Task: estimate the r2SCAN+rVV10 result for the added Ni atom (originally bonded to 4 Cl) carrying 2 acac (the surface has 2 Cl fewer) on NiCl2(10-14) with one added NiCl2 unit (1.44 nm² cell).
Answer: Bader charge on Ni 1.29 e, total Bader charge of the ligands -1.25 e, Δz of the Ni atom (positive outward) 0.61 Å, shortest Ni–surface bond length 2.32 Å and no. of Ni-surface bonds left 1